NaLiSb2S4 [C2] by r2SCAN -> avg. Bader vol. (Na) 9.2 Å^3, avg. Bader vol. (Li) 4.4 Å^3, avg. Bader vol. (Sb) 22.6 Å^3, avg. Bader vol. (S) 31.6 Å^3
Ca₆In₅Ge [Cmmm, no. 65] by r2SCAN -> avg. Bader vol. (Ca) 15.3 Å^3, avg. Bader vol. (In) 39.4 Å^3, avg. Bader vol. (Ge) 39.5 Å^3